DFT-PBEsol run on η-AuSn4 (Ccce), ε_biax = +1.6% in the (010) plane, all other strains zero (remark: without LO-TO splitting) finished: top zone-centre optical mode = 130 1/cm
WC run on InPO4 (I-4) finished: E_form = -1.93 eV per atom
HISS run on yttrium rhenium gallium carbide (YRe2Ga2C) (P4/mmm) finished: volume per atom = 15.4 Å³ per atom
DFT-HSE06 run on Ge4S2SeTe (P4mm) finished: computed direct gap Eg,dir = 0.660 eV, directionally averaged hole effective mass (harmonic mean) = 0.119 m_e
sX-LDA run on As2Bi4S3 (P-3m1) finished: computed band gap = 0.72 eV
SevenNet-l3i5 (machine-learned potential) run on calcium scandium niobium oxide (Ca2ScNbO6) (R-3) finished: volume per atom = 12.8 Å³ per atom
DFT-PBEsol run on NaAlO2 (I-42d) finished: volume per atom = 12.3 Å³ per atom
DFT-r2SCAN run on Ti-Ni-Ag compound Ti4NiAg (P4/mmm) finished: volume per atom = 15.8 Å³ per atom
DFT-HSE06 run on Au2Rb2SSe (Amm2) finished: computed band gap = 2.79 eV
r2SCAN+SOC run on Na2CuSnCl6 (R3) finished: E_form = -1.37 eV per atom
B3LYP run on calcium chromate (I4_1/amd), pressure: 5 GPa finished: computed direct gap Eg,dir = 3.888 eV
PET-MAD-S 1.6 (machine-learned potential) run on Mg-Zn compound Mg3Zn2 (P-3m1) finished: shear modulus (VRH average) = 28.93 GPa, isotropic Young's modulus in the Voigt–Reuss–Hill (VRH) scheme = 72.79 GPa, second-order elastic constant C11 = 86.82 GPa, second-order elastic constant C12 = 42.61 GPa, second-order elastic constant C13 = 18.72 GPa, second-order elastic constant C33 = 117.5 GPa